DFT results

- SiTi in No. 225: DFT (PBE) a-axis lattice constant 5.096 Å, theoretical density 3.812 g cm⁻³, mean nearest-neighbour distance 2.548 Å, shortest Si nearest-neighbour distance 2.548 Å, longest Si–neighbour distance in the first coordination sphere 2.548 Å [experimental value: SiTi (Pnma): density 4.21 g/cm³ (X-ray)]